Formula; Case; Method; Remark; Result
an O vacancy in amorphous In-Al oxide (In:Al = 2:1); mean over sites; HSE06 (relaxed in HSE06); "a learned potential made the glass; probably too shallow; leaves out levels buried in the valence band, so may be too shallow; some of its traps are shallow in r2SCAN, and may ionise in a larger cell"; position of the filled Kohn-Sham defect state relative to the CBM, q = 0 -1.23 eV
O vacancy in amorphous Ga–Sn–O with a cation ratio Ga:Sn of 1:1; mean across sites; DD-PBE0; "a learned potential made the glass; leaves out levels buried in the valence band, so may be too shallow; some of its traps are shallow in r2SCAN, and may ionise in a larger cell"; position of the filled Kohn-Sham defect state relative to the CBM, q = 0 -2.58 eV
an O vacancy holding one H in amorphous Al-Sn-Zn oxide (Al:Sn:Zn = 1:2:4); mean over sites; r2SCAN; "a learned potential made the glass; not checked against measurements; leaves out levels buried in the valence band, so may be too shallow; some of its traps are shallow in r2SCAN, and may ionise in a larger cell"; position of the filled Kohn-Sham defect state relative to the CBM, q = -1 -0.37 eV
O vacancy holding one H in amorphous In-La oxide (In:La = 5:1); mean across sites; HSE06 (relaxed in HSE06); "a learned potential made the glass; not checked against measurements; leaves out levels buried in the valence band, so may be too shallow; some of its traps are shallow in r2SCAN, and may ionise in a larger cell"; position of the filled Kohn-Sham defect state relative to the CBM, q = -1 -1.01 eV
an O vacancy holding one H in amorphous In-Sn-Zn oxide (In:Sn:Zn = 4:1:1); mean over sites; HSE06; "a learned potential made the glass; not checked against measurements; leaves out levels buried in the valence band, so may be too shallow; some of its traps are shallow in r2SCAN, and may ionise in a larger cell"; position of the filled Kohn-Sham defect state relative to the CBM, q = -1 -0.51 eV
an O vacancy in amorphous Sn-Zn oxide (Sn:Zn = 1:1); mean over 3 sites with 2 Sn + 2 Zn around the O site; HSE06; "a learned potential made the glass; probably too shallow; leaves out levels buried in the valence band; some of its traps are shallow in r2SCAN, and may ionise in a larger cell"; position of the filled Kohn-Sham defect state relative to the CBM, q = 0 -1.20 eV
interstitial H in amorphous In-Ga-Sn oxide (In:Ga:Sn = 4:1:1); mean over sites; HISS; "a learned potential made the glass; not checked against measurements; leaves out levels buried in the valence band, so may be too shallow; some of its traps are shallow in r2SCAN, and may ionise in a larger cell"; filled Kohn-Sham defect level relative to the conduction band minimum, charge -1, as a hydroxyl beside two trapped electrons -1.15 eV
single hydrogen atom at an oxygen vacancy site in amorphous In-Ga-Mg oxide, cation ratio In:Ga:Mg = 1:1:1; mean across sites; HSE06 (relaxed in HSE06); "a learned potential made the glass; not checked against measurements; leaves out levels buried in the valence band, so may be too shallow; some of its traps are shallow in r2SCAN, and may ionise in a larger cell"; position of the filled Kohn-Sham defect state relative to the CBM, q = -1 -1.20 eV